Calculations on a random O atom in amorphous In-Ga oxide (In:Ga = 2:1) (defect-free) with r2SCAN with half a core hole (remark: such values missed their lab check; a learned potential made the glass) yield a highest of 64 site-resolved oxygen K-edge absorption centroids (taken from 528 to 548 eV, spectra broadened by 1 eV and calibrated to the experimental ZnO peak) of 539.25 eV, a 1σ width of the distribution of O K-edge spectral centroids over 64 absorbing sites of 0.31 eV, a centre of gravity of the oxygen K-edge absorption spectrum in the range 528–548 eV (broadened by 1 eV, calibrated to the experimental ZnO peak), mean for the 10 sites with 2 In and 1 Ga nearest neighbours of 538.72 eV, a centre of gravity of the oxygen K-edge absorption spectrum in the range 528–548 eV (broadened by 1 eV, calibrated to the experimental ZnO peak), mean for the 10 sites with 2 In and 2 Ga nearest neighbours of 538.87 eV, an O K-edge XAS centroid (528–548 eV, 1 eV broadening, calibrated to the measured ZnO peak, averaged over the 7 O sites bonded to 3 In) of 538.40 eV and a centre of gravity of the oxygen K-edge absorption spectrum in the range 528–548 eV (broadened by 1 eV, calibrated to the experimental ZnO peak), mean for the 18 sites with 3 In and 1 Ga nearest neighbours of 538.61 eV. With r2SCAN with half a core hole, we obtain for the O atom (of those within 4 Å) whose 1s level changes most at an O vacancy (charge 0) in amorphous oxide of In and Ga in the atomic ratio 1:5 (remark: such values missed their lab check; a learned potential made the glass; some sites include a lasting rearrangement of the glass) an O K-edge XAS centroid (528–548 eV, 1 eV broadening, calibrated to the measured ZnO peak, averaged over the 15 O sites bonded to 3 Ga) of 539.24 eV, a centre of gravity of the oxygen K-edge absorption spectrum in the range 528–548 eV (broadened by 1 eV, calibrated to the experimental ZnO peak), mean for the 11 sites with 1 In and 2 Ga nearest neighbours of 538.98 eV, an O K-edge XAS onset shift vs. the same atom without the defect (mean of 32 sites) of -0.48 eV, a lowest value over 32 sites of the oxygen K-edge X-ray absorption onset shift, referenced to the same atom without the defect of -1.58 eV, a change in onset energy of an atom's O K-edge absorption on introducing the defect, highest of 32 sites of 0.39 eV and a 1σ scatter of the energy shift of the O K-edge XAS onset over 32 sites of 0.45 eV. With r2SCAN with a full core hole, we obtain for a hydroxyl's O at interstitial H (charge +1) in amorphous oxide of Ga and Zn in the atomic ratio 5:1 (remark: such values missed their lab check; a learned potential made the glass; some sites include a lasting rearrangement of the glass) a centre of gravity of the oxygen K-edge absorption spectrum in the range 528–548 eV (broadened by 1 eV, calibrated to the experimental ZnO peak), mean for the 3 sites with 2 Ga and 1 Zn nearest neighbours of 539.39 eV, a centre of gravity of the oxygen K-edge absorption spectrum in the range 528–548 eV (broadened by 1 eV, calibrated to the experimental ZnO peak), mean for the 4 sites with 1 Ga and 1 Zn nearest neighbours of 539.46 eV, an O K-edge XAS onset shift vs. the same atom without the defect (mean of 33 sites) of 1.80 eV, a lowest value over 33 sites of the oxygen K-edge X-ray absorption onset shift, referenced to the same atom without the defect of 0.83 eV, a change in onset energy of an atom's O K-edge absorption on introducing the defect, highest of 33 sites of 3.08 eV and a 1σ scatter of the energy shift of the O K-edge XAS onset over 33 sites of 0.51 eV. With r2SCAN with a full core hole, we obtain for a hydroxyl's O at interstitial H (charge +1) in amorphous In-Ga-Zn-O (In:Ga:Zn = 2:1:1) (remark: such values missed their lab check; a learned potential made the glass; some sites aren't minima in HSE06; some sites include a lasting rearrangement of the glass) a centre of gravity of the oxygen K-edge absorption spectrum in the range 528–548 eV (broadened by 1 eV, calibrated to the experimental ZnO peak), mean for the 7 sites with 2 In and 1 Zn nearest neighbours of 539.24 eV, an O K-edge XAS centroid (528–548 eV, 1 eV broadening, calibrated to the measured ZnO peak, averaged over the 8 O sites bonded to 3 In) of 539.19 eV, a site-averaged O K-edge XANES centroid for O coordinated by 1 In + 1 Ga + 1 Zn (4 sites, range 528–548 eV, broadening 1 eV, aligned to the experimental ZnO peak) of 539.62 eV, a centre of gravity of the oxygen K-edge absorption spectrum in the range 528–548 eV (broadened by 1 eV, calibrated to the experimental ZnO peak), mean for the 3 sites with 1 In and 2 Zn nearest neighbours of 539.35 eV, an O K-edge XAS onset shift vs. the same atom without the defect (mean of 33 sites) of 1.87 eV and a lowest value over 33 sites of the oxygen K-edge X-ray absorption onset shift, referenced to the same atom without the defect of 1.00 eV. Calculations on a random O atom in amorphous In-Ga-Zn-O (In:Ga:Zn = 2:1:2) (no defects) with r2SCAN with half a core hole (remark: such values missed their lab check; a learned potential made the glass) yield a centre of gravity of the oxygen K-edge absorption spectrum in the range 528–548 eV (broadened by 1 eV, calibrated to the experimental ZnO peak), mean for the 3 sites with 2 In and 2 Ga nearest neighbours of 538.73 eV, a site-averaged O K-edge XANES centroid for O coordinated by 2 In + 1 Ga + 1 Zn (5 sites, range 528–548 eV, broadening 1 eV, aligned to the experimental ZnO peak) of 538.74 eV, a centre of gravity of the oxygen K-edge absorption spectrum in the range 528–548 eV (broadened by 1 eV, calibrated to the experimental ZnO peak), mean for the 8 sites with 2 In and 2 Zn nearest neighbours of 538.59 eV, a centre of gravity of the oxygen K-edge absorption spectrum in the range 528–548 eV (broadened by 1 eV, calibrated to the experimental ZnO peak), mean for the 7 sites with 3 In and 1 Zn nearest neighbours of 538.37 eV, a site-averaged O K-edge XANES centroid for O coordinated by 1 In + 1 Ga + 1 Zn (6 sites, range 528–548 eV, broadening 1 eV, aligned to the experimental ZnO peak) of 538.76 eV and a site-averaged O K-edge XANES centroid for O coordinated by 1 In + 1 Ga + 2 Zn (3 sites, range 528–548 eV, broadening 1 eV, aligned to the experimental ZnO peak) of 538.92 eV.